Compound & System & Functional & Remark & ΔE‡ from the separately adsorbed reactants [eV] \\
\hline
reaction Ru(dmpd)* + O* → Ru(CH3C(CH)CHC(CH2)CH3)* + OH* on Ru(10-15) & dmpd: 2,4-dimethylpentadienyl & rev-vdW-DF2 & this method missed its lab check & 1.71 \\
the reaction Si2H6* + F* → SiH3SiH2* + HF* on Mo(110) precovered with 7.1 F per nm² & 1.12 nm² cell & optB88-vdW//rev-vdW-DF2 & the same calculation in rev-vdW-DF2 missed its lab check on clean surfaces' barriers; the layer rearranges into a higher form than its reference, and a lower one may exist; an adsorbate has partly split; an adsorbed state may be short-lived; it may split as it lands & 1.67 \\
the reaction Ir(acac)2* + O* → Ir(acac)* + CH3C(O)2CHC(CH3)O* on Ir(211) & acac: acetylacetonate & RPBE//rev-vdW-DF2 & the barrier may be far too high, as the path may not begin at the reactant's lowest pose & 2.63 \\
the reaction (Cp)* + O* → cyclo[CCHCHCHCH]* + OH* on Rh(211) & - & rev-vdW-DF2 & this method missed its lab check & 1.24 \\